DFT results

DFT-r2SCAN predicts that Ca2IrO4 [Pbca] has an E(VB) − E(VB−1) in the spin channel of the valence-band maximum of 0.00 eV.
DFT-r2SCAN gives AgLa2Rh [R-3m] an enthalpy of formation of -0.50 eV atom⁻¹.
DFT-r2SCAN predicts that Ni4PdSe8 [C2/m] has an elastic tensor component C11 of 53.1 GPa, an elastic tensor component C12 of 37.2 GPa, an elastic tensor component C13 of 37.7 GPa, an elastic tensor component C22 of 139 GPa, an elastic tensor component C23 of 55.9 GPa and an elastic tensor component C33 of 134 GPa.
DFT-r2SCAN gives the 193Ir Mössbauer spectrum of Nb6IrAu [Pm-3] an iridium isomer shift referenced to metallic iridium of 1.67 mm/s and a quadrupolar splitting for Ir of 0.00 mm/s.